DFT results

crystal  symmetry  case  functional  remark  result  expt.
InScO3  R32  -  HSEsol  -  calculated smallest direct gap 4.427 eV  -
Pb₂SSe  P3m1  on the lattice of Hg2SSe  PBE  without LO-TO splitting  highest zone-center phonon 276 cm-1  -
SrPbTi₂O₆  P4/mmm  -  LDA  -  calculated band gap 1.88 eV  Pb0.5Sr0.5TiO3 (alloy): optical gap = 3.55 eV (film)
In₂Al₃As₅  R3m  +3% biaxial strain in the (0001) plane  GFN1-xTB (tight binding)  -  volume 24.3 Å³/atom  -
BaSrHf2O6  P4/mmm  -1% uniaxial strain along [110]  PET-OMAD-S+D3(BJ) (machine-learned potential)  -  volume 13.7 Å³/atom  -
Ga2Al5BN8  P3m1  -  MACE-MPA-0 (machine-learned potential)  -  elastic constant C11 -170.9 GPa; elastic constant C12 634.2 GPa; elastic constant C13 90.71 GPa; elastic constant C33 377.5 GPa; elastic constant C44 31.41 GPa  -
TaIrV  Pnma  -  PET-OMat-S (machine-learned potential)  -  shear modulus (Hill average) 58.59 GPa; Young's modulus (Hill average) 161.5 GPa  -
CuCdSn2O4  Amm2  -  MACE-MPA-0 (machine-learned potential)  doubtful: it relaxed to a cell whose proportions differ from the given one's by over 8%  formation energy -1.00 eV/atom  -